formula; space group; system; functional; VBM depth below vacuum [eV]
orthorhombic In₄AsP₃(001); Amm2, orthorhombic; top layer a half layer of In, then 2 P, from the bulk band edges; HSE06; 5.0
tetragonal CdZnGe₂P₄(110); I4̄, tetragonal; top layer P, then ZnGe, from the bulk band edges; r2SCAN; 5.5